[the Boltzmann equation for a metal (on r2SCAN's electron-phonon coupling, with PBEsol's spin-orbit correction)] NiAs-type scandium monotelluride: r2SCAN electron mean free path at 300 K, including any spin-orbit correction = 4.8 nm, electron-phonon resistivity ρe-ph at T = 300 K = 43.62 μΩ·cm, r2SCAN square-wire resistivity ρ (w = 8 nm, T = 300 K, any SOC correction included) = 38.3 μΩ·cm, Drude relaxation time at 300 K (r2SCAN, with any spin-orbit correction) = 11.5 fs, resistivity along the most resistive direction divided by that along the least resistive (r²SCAN, any spin-orbit correction included) = 2.16, lowest principal value of ρe-ph at 300 K from r2SCAN with any correction for spin-orbit interaction = 28.00 μΩ·cm
[Boltzmann equation in the hybrid HSE06] CuGeAsS [R3m]: off-diagonal share of the lattice thermal conductivity at 300 K in an HSE06 BTE calculation = 0.75 %, HSE06 Boltzmann-transport lattice thermal conductivity anisotropy (highest/lowest direction) at 300 K = 1.39, HSE06-BTE phonon thermal conductivity at 300 K, minimised over all directions = 9.37 W m⁻¹ K⁻¹, mode-averaged phonon linewidth normalized by frequency at 300 K with the HSE06 hybrid functional = 1.4 %, average lattice thermal conductivity at 300 K from the Boltzmann transport equation (HSE06) = 11.78 W m⁻¹ K⁻¹
[r2SCAN] LaCu2 [P6/mmm]: D_calc = 7.13 g/cm^3, E_coh = 4.10 eV per atom, DOS at the Fermi level = 0.578 per eV per atom
[ensemble Monte Carlo (on r2SCAN's valleys corrected by HSE06)] chalcopyrite copper aluminum diselenide: electron drift velocity vd at E = 20 kV/cm = 1.696 10⁷ cm/s